monoclinic ZrO2 [P21/c], interstitial Zr, charge +1, spin 1/2, about C1 symmetry, nucleus: O with 4 Zr at 2.13 to 2.28 Å, 3.41 Å from the atom with the most spin
functional: HSE06
¹⁷O isotropic hyperfine coupling constant: -8.26 MHz
anisotropic part b of the ¹⁷O hyperfine interaction (A∥ = a$_{iso}$ + 2b): -2.60 MHz
¹⁷O quadrupole coupling constant: -0.91 MHz
η$_{EFG}$: 0.16
net unpaired spin inside the atomic Voronoi polyhedron: 0.039 electrons
PAW-sphere s spin population of the atom: 0.001 electrons

bixbyite indium oxide, Fe$_\text{In}$, charge +1, spin 2, on the In site with 6 O at a mean 2.19 Å, about C2 symmetry, nucleus: O with 1 Fe at 1.87 Å and 3 In at 2.29 to 2.39 Å, 1.87 Å from the atom with the most spin, mean of 2 alike
functional: HSE06
¹⁷O isotropic hyperfine coupling constant: -5.69 MHz
anisotropic part b of the ¹⁷O hyperfine interaction (A∥ = a$_{iso}$ + 2b): 5.31 MHz
¹⁷O quadrupole coupling constant: -6.21 MHz
η$_{EFG}$: 0.46
net unpaired spin inside the atomic Voronoi polyhedron: -0.018 electrons
PAW-sphere s spin population of the atom: 0.002 electrons

low quartz (silica), C$_\text{Si}$-P$_\text{Si}$ associate, charge 0, spin 1/2, about C1 symmetry, nucleus: O with 1 C at 1.35 Å and 1 Si at 1.61 Å, 1.35 Å from the atom with the most spin
functional: DD-PBE0 on HSE06 geometries
remark: this charge is never the stable one
¹⁷O isotropic hyperfine coupling constant: -51.5 MHz
anisotropic part b of the ¹⁷O hyperfine interaction (A∥ = a$_{iso}$ + 2b): -14.9 MHz
¹⁷O quadrupole coupling constant: -10.3 MHz
net unpaired spin inside the atomic Voronoi polyhedron: 0.083 electrons

zinc oxide (ZnO), N$_\text{O}$-V$_\text{Zn}$ associate, charge +1, spin 1, about C1 symmetry, nucleus: O with 4 Zn at 1.94 to 1.98 Å, 3.34 Å from the atom with the most spin
functional: DD-PBE0 on HSE06 geometries
¹⁷O isotropic hyperfine coupling constant: -3.75 MHz
anisotropic part b of the ¹⁷O hyperfine interaction (A∥ = a$_{iso}$ + 2b): -1.34 MHz
¹⁷O quadrupole coupling constant: -0.53 MHz
net unpaired spin inside the atomic Voronoi polyhedron: 0.014 electrons

monoclinic hafnium oxide, Ni$_\text{i}$, charge -1, spin 1/2, about C1 symmetry, nucleus: O with 4 Hf at 2.10 to 2.26 Å and 1 Ni at 2.14 Å, 2.14 Å from the atom with the most spin
functional: PBEsol on HSE06 geometries
remark: this charge is never the stable one
¹⁷O isotropic hyperfine coupling constant: -53.5 MHz
anisotropic part b of the ¹⁷O hyperfine interaction (A∥ = a$_{iso}$ + 2b): -10.6 MHz
¹⁷O quadrupole coupling constant: 1.59 MHz
net unpaired spin inside the atomic Voronoi polyhedron: 0.077 electrons

beta-gallium oxide, Fe$_\text{Ga}$-H$_\text{i}$ associate, charge +1, spin 5/2, on the Ga site with 6 O at a mean 2.00 Å, about Cs symmetry, nucleus: O with 2 Ga at 1.84 to 1.96 Å and 1 Fe at 1.92 Å, 1.92 Å from the atom with the most spin, mean of 2 alike
functional: PBEsol on HSE06 geometries
¹⁷O isotropic hyperfine coupling constant: -13.2 MHz
anisotropic part b of the ¹⁷O hyperfine interaction (A∥ = a$_{iso}$ + 2b): -1.85 MHz
¹⁷O quadrupole coupling constant: 3.52 MHz
net unpaired spin inside the atomic Voronoi polyhedron: 0.208 electrons

anatase (titanium dioxide), Fe$_\text{Ti}$, charge +2, spin 2, about Cs symmetry, nucleus: O with 1 Fe at 1.84 Å and 2 Ti at 1.98 Å, 1.84 Å from the atom with the most spin
functional: PBEsol on HSE06 geometries
remark: a lower, rearranged state exists
¹⁷O isotropic hyperfine coupling constant: -1.38 MHz
anisotropic part b of the ¹⁷O hyperfine interaction (A∥ = a$_{iso}$ + 2b): -4.81 MHz
¹⁷O quadrupole coupling constant: -3.55 MHz
net unpaired spin inside the atomic Voronoi polyhedron: 0.082 electrons

alpha-alumina [R$\bar{3}$c], Ge$_\text{Al}$-V$_\text{O}$ associate, charge -2, spin 1/2, about C1 symmetry, nucleus: O with 4 Al at 1.86 to 1.96 Å, 3.0 Å from the atom with the most spin
functional: HSE06
¹⁷O isotropic hyperfine coupling constant: -23.6 MHz
anisotropic part b of the ¹⁷O hyperfine interaction (A∥ = a$_{iso}$ + 2b): -2.32 MHz
¹⁷O quadrupole coupling constant: 1.99 MHz
η$_{EFG}$: 0.59
net unpaired spin inside the atomic Voronoi polyhedron: 0.024 electrons
PAW-sphere s spin population of the atom: 0.003 electrons

monoclinic ordered Hf$_{0.5}$Zr$_{0.5}$O$_2$ [Pc], V$_\text{Hf}$, polar orthorhombic phase, Hf and Zr in alternate (001) planes, charge -3, spin 1/2, about C1 symmetry, nucleus: O with 1 Hf at 2.11 Å, 1 Zr at 2.14 Å and 1 O at 2.20 Å, with the most spin
functional: r2SCAN on HSE06 geometries
remark: this charge is never the stable one; in a test radical the isotropic part was over 25% off the all-electron value
¹⁷O isotropic hyperfine coupling constant: -92.0 MHz
anisotropic part b of the ¹⁷O hyperfine interaction (A∥ = a$_{iso}$ + 2b): -118 MHz

monoclinic IGZO (InGaZnO$_4$) [P2/m], V$_\text{O}$-V$_\text{Zn}$ associate, Ga and Zn ordered in rows, charge +1, spin 1/2, on the O site with 2 Ga and 2 Zn at a mean 1.99 Å, about C1 symmetry, nucleus: O with 2 Ga at 1.84 Å and 1 Zn at 2.20 Å, 3.01 Å from the atom with the most spin
functional: r2SCAN on HSE06 geometries
remark: in a test radical the isotropic part was over 25% off the all-electron value
¹⁷O isotropic hyperfine coupling constant: -12.7 MHz
anisotropic part b of the ¹⁷O hyperfine interaction (A∥ = a$_{iso}$ + 2b): -17.1 MHz

orthorhombic disilicon dinitride oxide (Si$_2$N$_2$O) [Cmc2$_1$], P$_\text{Si}$-H$_\text{i}$ associate, charge +1, spin 1/2, about C1 symmetry, nucleus: O with 1 P at 1.55 Å and 1 Si at 1.68 Å, 2.4 Å from the atom with the most spin
functional: PBEsol on HSE06 geometries
remark: this charge is never the stable one
¹⁷O isotropic hyperfine coupling constant: -15.7 MHz
anisotropic part b of the ¹⁷O hyperfine interaction (A∥ = a$_{iso}$ + 2b): -4.12 MHz
¹⁷O quadrupole coupling constant: -7.26 MHz
net unpaired spin inside the atomic Voronoi polyhedron: 0.026 electrons

zircon-type hafnium silicate, V$_\text{O}$-V$_\text{O}$ associate, charge +1, spin 1/2, about C2v symmetry, nucleus: O with 1 Si at 1.63 Å and 2 Hf at 2.14 to 2.22 Å, 3.51 Å from the atom with the most spin, mean of 4 alike
functional: DD-PBE0 on HSE06 geometries
¹⁷O isotropic hyperfine coupling constant: -4.17 MHz
anisotropic part b of the ¹⁷O hyperfine interaction (A∥ = a$_{iso}$ + 2b): -1.64 MHz
¹⁷O quadrupole coupling constant: -2.54 MHz
net unpaired spin inside the atomic Voronoi polyhedron: 0.020 electrons

tetragonal SrTiO3 [I4/mcm], Mg on Ti's site, charge -1, spin 1/2, about C1 symmetry, nucleus: O with 2 Ti at 1.88 to 2.03 Å and 2 Sr at 2.63 to 2.66 Å, 2.77 Å from the atom with the most spin
functional: PBEsol on HSE06 geometries
remark: this charge is never the stable one; some of the distortion may be the host's own
¹⁷O isotropic hyperfine coupling constant: -1.27 MHz
anisotropic part b of the ¹⁷O hyperfine interaction (A∥ = a$_{iso}$ + 2b): -4.99 MHz
¹⁷O quadrupole coupling constant: -0.95 MHz
net unpaired spin inside the atomic Voronoi polyhedron: 0.030 electrons

α-quartz germanium dioxide [P3$_1$21], N$_\text{O}$, charge +1, spin 1, about C1 symmetry, nucleus: O with 2 Ge at 1.72 to 1.77 Å, 2.79 Å from the atom with the most spin
functional: HSE06
remark: a lower, rearranged state exists
¹⁷O isotropic hyperfine coupling constant: -3.22 MHz
anisotropic part b of the ¹⁷O hyperfine interaction (A∥ = a$_{iso}$ + 2b): -4.11 MHz
¹⁷O quadrupole coupling constant: -7.51 MHz
η$_{EFG}$: 0.46
net unpaired spin inside the atomic Voronoi polyhedron: 0.043 electrons
PAW-sphere s spin population of the atom: 0.001 electrons

4H-SiC [P63mc], interstitial H next to interstitial O, 4H polytype, charge 0, spin 1/2, about C1 symmetry, nucleus: O with 1 C at 1.41 Å and 2 Si at 1.73 to 1.87 Å, part of the defect, 1.87 Å from the atom with the most spin
functional: PBEsol on HSE06 geometries
remark: this charge is never the stable one
¹⁷O isotropic hyperfine coupling constant: -61.9 MHz
anisotropic part b of the ¹⁷O hyperfine interaction (A∥ = a$_{iso}$ + 2b): -0.34 MHz
¹⁷O quadrupole coupling constant: 9.20 MHz
net unpaired spin inside the atomic Voronoi polyhedron: 0.012 electrons